formula & symmetry & case & theory & remark & result \\
\hline
the reaction Ru(Me-amd)2(CO)2* + H* → Ru(Me-amd)(CO)2* + HMe-amd* on Ru/Si-terminated CsCl-type RuSi(110) & - & HMe-amd: N,N'-dimethylacetamidine, Me-amd: N,N'-dimethylacetamidinate & harmonic transition-state theory on r²SCAN+rVV10//rev-vdW-DF2 & the same calculation in rev-vdW-DF2 missed its lab check on barriers; the saddle is only one stage's, and another may be higher; DFT didn't follow the whole path & log10 of the forward rate constant in s⁻¹ (200 °C, per site at unit coverages) 6.9; log10 of the forward rate constant in s⁻¹ (300 °C, per site at unit coverages) 7.7; log10 of the forward rate constant in s⁻¹ (400 °C, per site at unit coverages) 8.4; log10 of the backward rate constant in s⁻¹ (300 °C, per site at unit coverages) -12.3 \\
amorphous Al₂O₃ film surface with an areal OH density of 7.2/nm² & - & reaction O-[C3H9Si]* + MoO2Cl2 → O-MoO2Cl* + [C3H9Si]Cl at a full inhibitor layer of hexamethyldisilazane (bound by SiMe3(NHSiMe3) + H* → SiC3H9* + SiC3H11N; 2.7 per nm²), less one molecule per cell,, 1.11 nm² cell & ωB97M-V//r²SCAN+rVV10 & not checked against measurements; one patch of a glass that a learned potential made; the slab has a lower form & transition-state energy (relative to the separated reactants) 0.17 eV; activation barrier (from the adsorbed state) 1.42 eV; reaction energy (from the separated reactants to the adsorbed products) -0.80 eV; reaction energy (from the separated reactants to the separated products) -0.26 eV \\
bare C54-phase TiSi₂(001) & - & reaction Hf(NEtMe)4 → C12H31HfN4* + H* (by C-H scission, with further changes of bonds; Hf(NEtMe)4 = tetrakis(ethylmethylamido)hafnium), 1.57 nm² cell & r²SCAN+rVV10 & other bonds change too; the slab has a lower form & C-H distance at the transition state (a bond that the reaction breaks) 1.84 Å; lower bound on the transition state's imaginary frequency 563 cm-1; zero-point correction to the transition-state energy (relative to the separated reactants) -0.07 eV \\
hydrogen-passivated Si(100)-2×1 surface with a single H on every dimer atom & - & Si atom (in Cl2HSi; bonded to H and 2 Cl, and to Si of the surface) of the adsorbed product of the step Si-H* + SiHCl3 → Si-SiHCl2* + HCl, coverage 0.85 per nm² & PBEsol ΔSCF on r²SCAN+rVV10 geometries & not checked against measurements; the product may have lower forms & core-level Si 2p3/2 binding-energy shift (relative to Si bonded to H and 3 Cl in gaseous SiHCl3) -3.09 eV \\
defect of charge +2 consisting of holes self-trapped as a peroxide in an amorphous oxide of indium, gallium and zinc in the atomic ratio 2:1:3 & - & on atoms within a few Å of an O site at the top of the valence band, originally bonded to Zn at 1.89 Å, Zn at 1.92 Å, Zn at 1.96 Å, In at 2.11 Å & HSE06 hybrid DFT & a learned potential made the glass; not checked against measurements, and a related check on crystals missed; a single hole may be bound too weakly; one site in one model & effective correlation energy U -1.26 eV \\
electron-impact dissociative attachment of TaF₄(OH) gas forming TaF₃(OH) and F⁻ & - & - & B2GP-PLYP-D3(BJ)//ωB97X-D3(BJ) & not checked against measurements & thermochemical threshold energy at 0 K 2.69 eV \\
gas-phase reaction e + Mo(CO)₅(PF₃) → CO⁺ + Mo(CO)₄(PF₃) + 2e & - & - & ωB97M-V//ωB97X-D3(BJ) & not checked against measurements & thermochemical threshold energy at 0 K 15.83 eV \\
Nb(110) with 0.8 Cl per nm² on its terrace & - & etch step *NbOCl + *Cl → NbOCl2(g) (the Nb is an adatom, and takes Cl from the terrace), 1.23 nm² cell & rev-vdW-DF2//r²SCAN+rVV10 & not checked against measurements; the open-shell product is less sure; the saddle may be that of another motion & overall barrier (largest rise from any state to a later one, desorption included) 5.45 eV \\
amorphous phase of InGaZnO₄ (270 K/ps quench) & - & O atom (neighbours Ga at 1.84 Å (which has 4 O), Ga at 2.00 Å (4 O), In at 2.21 Å (5 O); 2.5 Å from the defect) at an O vacancy (charge +1; the missing O was bonded to 1 In and 2 Ga; nearest metals Ga at 1.5 Å, Ga at 1.7 Å, In at 2.4 Å, In at 3.4 Å and In at 3.7 Å) & LAK on r²SCAN geometries & a learned potential made the glass; this form is never the stable one in HSE06 & net s spin on the atom (in its PAW sphere) 0.015 electrons; net p spin on the atom (in its PAW sphere) 0.085 electrons \\
α-cristobalite SiO2(101) with 4.9 single silanols per nm² & - & surface O atom (bonded to 2 Si, and to C of the adsorbate; 1.8 Å below the adsorbate-free surface's top heavy atom) beside intact adsorbed CH2, coverage 0.61 per nm² & r²SCAN ΔSCF on r²SCAN+rVV10 geometries & its lab check passed, but had no case like this; at best metastable, as a reacted form is lower & core-level O 1s binding energy (from the vacuum level of the adsorbate-free surface, calibrated to one measured line) 539.92 eV; core-level O 1s binding-energy shift (relative to the substrate's own line) 1.95 eV; initial-state part of the O 1s shift (relative to the substrate's own line) 2.30 eV; final-state (screening) part of the O 1s shift (relative to the substrate's own line) -0.35 eV \\
isolated slab with 8 metal-atom layers built from bulk P42/nmc Hf₀.₅Zr₀.₅O₂ in the (110) orientation & - & indexed on a 3.6 × 3.6 × 5.2 Å cell, Hf and Zr in alternate planes, with 2 H2O taken up on each face per 26 Å² cell & r²SCAN on r²SCAN+rVV10 geometries & the same calculation in r2SCAN+rVV10 missed its lab check; it may have no barrier to the lower form; only metastable & surface energy (mean of both faces, relative to the crystal and free H2O at 0 K) -0.27 J/m2; energy change from the bare film (per H2O taken up, negative if favorable) -1.667 eV \\
gas-phase reaction FeCpMe(CO)2 → FeCpMe(CO) + CO & - & - & PBE0-D3(BJ) & this method missed its lab check & bond dissociation enthalpy at 298 K 130.7 kJ/mol; reaction entropy at 298 K and 1 bar 185 J/(mol K) \\
TiN & Fm3̄m & nitrogen-terminated (111) face, unreconstructed & RPBE on rescaled PBEsol geometries & not checked against measurements & surface energy (chemical potentials midway between the pure elements' limits) 2.94 J/m2 \\
amorphous HfO2 with 6.7 F per nm² & - & reaction Hf(acac)2* + 2 F* → Hf vacancy + HfF2(acac)2(g) at a top Hf atom (originally bonded to 5 F and 1 O), 1.19 nm² cell & r²SCAN+rVV10 & not checked against measurements; a state may be metastable; crowded by its periodic images; one patch of a glass that a learned potential made; the surface is metastable, as it has a lower form & desorption energy of the etch product 4.30 eV \\
Σ17 (334) symmetric tilt GB about [11̄0] in CsCl-type RhAl & - & - & RPBE & not checked against measurements; a lower structure may exist & work of separation 2.50 J/m² \\
CH₃N(C)CH₂CCH₂* + O* → CH₃N(C)CH₂CCH* + OH* step on the (111) surface of Ni & - & - & rev-vdW-DF2 & this method missed its lab check & activation barrier from the separately adsorbed reactants 0.90 eV \\
bare W(100) slab & - & one impact of a neutral 15 eV He atom, incident along the normal, on a line that passes 1.46 Å from W at the top and 1.59 Å from W at the top, slab at 0 K & r²SCAN molecular dynamics & not checked against measurements; one trajectory, not a mean & kinetic energy of the reflected He 7.48 eV; share of its energy that the reflected He keeps 49.9 %; exit angle of the reflected He (from the normal) 18 degrees; scattering angle of the reflected He (from its incident direction) 162 degrees \\
gaseous InMe3(SMe2)⁻ & - & doublet, in loosely held pieces, anion of: (dimethyl sulfide)trimethylindium & ωB97X-D3(BJ) & the ion is at best metastable & zero-point energy 4.939 eV \\
dissociative attachment process e + WCl₂(OH) → Cl + WCl(OH)⁻ in the gas phase & - & - & CCSD(T)//ωB97X-D3(BJ) & not checked against measurements & thermochemical threshold energy at 0 K 2.93 eV \\
beta-ZrSi & Cmcm & - & r2SCAN meta-GGA & not checked against measurements & Fermi surface area summed over both spins 13.1 Å⁻²; mean Fermi velocity 6.40 ×10⁵ m/s; density of states at the Fermi level 0.242 states/(eV atom) \\
the reaction Pt(MeCp)(CH2)(CH3)2* → Pt(MeCp)(CH3)2* + CH2* on Si-terminated PtSi(011) (axes b < a < c) & - & - & r²SCAN+rVV10//rev-vdW-DF2 & this method puts whole depositions too far uphill & reaction energy (each species adsorbed separately) -0.13 eV \\
CCCC(ads) on RuAl(100) with Al termination & - & - & rev-vdW-DF2 & - & net Bader charge on the adsorbate -3.60 e; work function change on adsorption (one adsorbate per 1.07 nm²) 0.81 eV; highest harmonic wavenumber of the adsorbate 1765 cm-1 \\
gas-phase reaction GeH3(OEt) → GeH4 + MeCHO & - & - & PBE0-D3(BJ) & not checked against measurements & reaction enthalpy at 298 K 83.3 kJ/mol; reaction entropy at 298 K and 1 bar 144 J/(mol K) \\
aqueous cleavage of the Si-O bond of SiF-O at a corner of the cage Si4O6, whose other corners bear H (a cluster model of SiO2) by OH⁻ & - & 3 further explicit waters, etchant at 1 mol/L, associative path & ωB97M-V/SMD//B3LYP-D4 & this method missed its lab check; the change with temperature is unreliable & Gibbs energy barrier at 80 °C (largest rise from the reactants or any minimum reached first) 48.8 kJ/mol; log10 of the Eyring rate per bond in s⁻¹ (80 °C, 1 mol/L of etchant) 5.7 \\
Mo6 cluster on Ir(111) & - & lowest form found, unreacted with the surface & RPBE & the same calculation in r2SCAN+rVV10 missed its lab check; rests on an intact structure that is metastable against reacting with the surface & energy to split into adsorbed clusters of 4 and 2 atoms 0.85 eV \\
polar orthorhombic (Pca21) ZrO2 with Fe on 6.25% of the cation sites and compensating vacancies on 1.56% of the O sites & - & stress-free, one quasi-random Zr30Fe2O63 cell, uniform polarization reversal through the tetragonal structure & r²SCAN+rVV10 & not checked against measurements & switching barrier 34.3 meV per formula unit; energy of the reversed state relative to the start, with the dopants left in place 24.6 meV per formula unit; spontaneous polarization (half the charge switched along c) 47.2 μC/cm² \\
amorphous In-Ga-Zn oxide (In:Ga:Zn = 1:1:4) & - & O atom (bonded to 3 In and 1 Zn; 3.19 Å from the defect) at an O vacancy holding one H (charge +1; as H on metal; the missing O was bonded to 1 In and 2 Zn; nearest metals Zn at 1.8 Å, In at 2.0 Å, Zn at 3.0 Å, Zn at 3.1 Å and Ga at 3.1 Å) & r2SCAN meta-GGA & not checked against measurements; a learned potential made the glass; without the cell's charged background, about 0.2 eV higher per unit of positive charge; with the core hole its sign may differ & initial-state O 1s binding-energy shift (relative to its element's mean in the defect-free film) 0.33 eV; initial-state O 1s binding-energy shift (relative to the same atom without the defect) 0.26 eV \\
CoH(PF₂)(PF₃)(ads) → Co(PF₂)(PF₃)(ads) + H(ads) on CoAl(110) with mixed Al/Co termination & - & - & RPBE//rev-vdW-DF2 & - & activation barrier from the adsorbed reactant 0.15 eV \\
rhombohedral Sb₂Te₃ & R3̄m & yttrium at the antimony position & HSE06 hybrid DFT & - & distance from the Y atom to its nearest neighbour, Te (charge 0) 3.06 Å; displacement of the Y atom from the lattice site (charge 0) 0.12 Å \\
clean Ge₀.₈₇₅Sn₀.₁₂₅(001)-(2×1), coherently strained to the Ge lattice constant (−1.9%) & - & reaction Si2H6(g) → Si2H5* + H* (dissociative adsorption) at the two atoms of one dimer (bare Ge and bare Ge), 2.56 nm² cell & transition-state theory on HSE06-D3(BJ)//r²SCAN+rVV10 & r2SCAN+rVV10 missed its lab check on barriers; one random arrangement of the alloy & log10 of the rate of crossing the barrier in s⁻¹ (from the gas at 1 Torr, per free site, 300 °C) 2.5; log10 of the rate of crossing the barrier in s⁻¹ (from the gas at 1 Torr, per free site, 400 °C) 2.4; log10 of the rate of crossing the barrier in s⁻¹ (from the gas at 1 Torr, per free site, 500 °C) 2.3; log10 of the rate constant of crossing the barrier in s⁻¹ (from the adsorbed state, 300 °C) 7.0; log10 of the rate constant of crossing the barrier in s⁻¹ (from the adsorbed state, 400 °C) 7.7; log10 of the rate constant of crossing the barrier in s⁻¹ (from the adsorbed state, 500 °C) 8.3 \\
Al(C₂H₅)₂F(ads) → Al(C₂H₅)₂(ads) + F(ads) on Al-terminated γ-TiAl(110) & - & - & RPBE//rev-vdW-DF2 & a reactant or product has no intact minimum & activation barrier from the adsorbed reactant 0.43 eV; energy of the transition state relative to the gas-phase reactant -0.17 eV \\
WC & P6̄m2 & interstitial oxygen atom, most stable site, O next to 3 W and 6 C, O taken from O2 gas & PBEsol on rescaled r²SCAN geometries & not checked against measurements & solution energy (without zero-point energy) 2.09 eV; solution energy (with zero-point energy from r2SCAN) 2.18 eV \\